Computed values

Task: estimate the PET-OMat-S (machine-learned potential) result for Hf3Ni3Ge2Si [P-62m].
Answer: elastic constant C44 107.6 GPa, Poisson's ratio (Hill average) 0.314, longitudinal speed of sound in a polycrystal 4.771 km/s, transverse speed of sound in a polycrystal 2.485 km/s and elastic Debye temperature 334.5 K

Q: What does DFT (PBEsol) give for HgCd5S2Te4 [P3m1]?
A: The elastic constant C44 is 11.63 GPa, the Poisson's ratio (Hill average) is 0.362, the longitudinal speed of sound in a polycrystal is 3.272 km/s, the transverse speed of sound in a polycrystal is 1.520 km/s and the elastic Debye temperature is 162.2 K.

Task: estimate the DFT (PBEsol) result for Cs3MnCl5 [I4/mcm].
Answer: elastic constant C44 10.26 GPa, largest spin moment on one atom 4.205 μB, Poisson's ratio (Hill average) 0.265, longitudinal speed of sound in a polycrystal 2.566 km/s, transverse speed of sound in a polycrystal 1.450 km/s and elastic Debye temperature 148.8 K

Q: What does MACE-MPA-0 (machine-learned potential) give for InPb2 [I4/mmm]?
A: The elastic constant C44 is 10.73 GPa, the Poisson's ratio (Hill average) is 0.398, the longitudinal speed of sound in a polycrystal is 2.194 km/s, the transverse speed of sound in a polycrystal is 0.903 km/s and the elastic Debye temperature is 97.66 K.

Task: estimate the SevenNet-l3i5 (machine-learned potential) result for BaOsF6 [R-3m].
Answer: elastic constant C44 13.45 GPa, Poisson's ratio (Hill average) 0.354, longitudinal speed of sound in a polycrystal 3.340 km/s, transverse speed of sound in a polycrystal 1.590 km/s and elastic Debye temperature 212.7 K

Q: What does PET-MAD-S 1.6 (machine-learned potential) give for Al6P3AsSb2 [P3m1]?
A: The elastic constant C44 is 34.14 GPa, the Poisson's ratio (Hill average) is 0.264, the Vickers hardness (empirical estimate) is 5.610 GPa, the longitudinal speed of sound in a polycrystal is 5.880 km/s, the transverse speed of sound in a polycrystal is 3.332 km/s and the elastic Debye temperature is 384.0 K.

Q: What does PET-OMat-S (machine-learned potential) give for Cu4Si [I4/m]?
A: The elastic constant C44 is 64.47 GPa, the Poisson's ratio (Hill average) is 0.366, the longitudinal speed of sound in a polycrystal is 4.960 km/s, the transverse speed of sound in a polycrystal is 2.278 km/s and the elastic Debye temperature is 334.8 K.

Task: estimate the GFN1-xTB (tight binding) result for InAl3BP5 [R3m].
Answer: elastic constant C44 30.68 GPa, Poisson's ratio (Hill average) 0.324, Vickers hardness (empirical estimate) 4.838 GPa, longitudinal speed of sound in a polycrystal 6.484 km/s, transverse speed of sound in a polycrystal 3.311 km/s and elastic Debye temperature 403.3 K